Computed values

## isolated Mo atom on suspended pristine graphene
RPBE on r2SCAN+rVV10 geometries results
remark: the same calculation in r2SCAN+rVV10 missed its lab check
binding energy (at its deepest site, against the free atom, positive if bound): -0.18 eV
energy relative to the free atom (at the transition state for passing through): 6.80 eV

## OH⁻-mediated Si–O bond scission in aqueous Si(CH3)3-OSi(OH)3 (a molecular model of a silylated oxide or low-dielectric-constant film), 3 additional explicit H₂O, etchant at 1 mol L⁻¹, associative reaction path
r2SCAN-D4/SMD//B3LYP-D4 results
remark: this method missed its lab check
Gibbs energy of the reactant complex relative to the separated reactants (25 °C): -16.2 kJ/mol
Gibbs energy of the first transition state relative to the separated reactants (Si-O forms, 25 °C): 70.5 kJ/mol
Gibbs energy of the intermediate relative to the separated reactants (adduct, 25 °C): 64.3 kJ/mol
Gibbs energy of the second transition state relative to the separated reactants (Si-O breaks, 25 °C): 71.6 kJ/mol
Gibbs energy of the product complex relative to the separated reactants (25 °C): -4.0 kJ/mol

## B2 adsorbate on the silicon-terminated (112) face of tetragonal-phase WSi2
rev-vdW-DF2 results
shortest bond from adsorbate B to surface Si: 1.91 Å
shortest bond from adsorbate B to surface W: 2.33 Å
B-B bond length within the adsorbate: 1.58 Å

## cubic scandium trialuminide (Al3Sc) (Pm-3m), vacancy-mediated indium diffusion, substitutional on the Al site, paired with V_Al
RPBE on r2SCAN geometries results
remark: not checked against measurements; activation energies built on it missed their lab check
migration barrier (in all three dimensions): 0.99 eV
top of the highest hop in which the guest moves (above the lowest guest-vacancy pair): 0.72 eV

## dissociative electron ionisation of an isolated MoO2F molecule into MoO2⁺, atomic fluorine and 2 outgoing electrons
ωB97M-V//ωB97X-D3(BJ) results
remark: not checked against measurements
thermochemical threshold energy at 0 K: 14.49 eV

## hydroxylated monoclinic HfO2(-111), with 2.3 terminal OH and 2.3 bridging OH per nm², C atom (bonded to 3 H and Al) of intact adsorbed AlMe3, coverage 0.76 per nm²
PBEsol ΔSCF on r2SCAN+rVV10 geometries results
remark: its lab check passed, but had no case like this
core-level C 1s binding energy (from the vacuum level of the adsorbate-free surface, calibrated to one measured line): 287.84 eV

## the gas-phase reaction Rh(EtCp)(cod) → RhH(cod) + cyclo[C(CHCH3)CHCHCHCH], cod: 1,5-cyclooctadiene
PBE0-D3(BJ) results
remark: not checked against measurements
reaction enthalpy at 298 K: 320.5 kJ/mol
reaction entropy at 298 K and 1 bar: 206 J/(mol K)

## appearance of F⁺ from gaseous WOF4 under electron impact (co-products: WOF3 + 2 e⁻)
CCSD(T)//ωB97X-D3(BJ) results
remark: not checked against measurements
thermochemical threshold energy at 0 K: 22.87 eV